First-principles data

Q: What does HSE06 give for H_i in amorphous Ga2O3 (site-averaged value) (remark: a learned potential made the glass; probably too shallow; leaves out levels buried in the valence band, so may be too shallow)?
A: The filled H KS level vs. CBM, -1 charge state is -2.99 eV.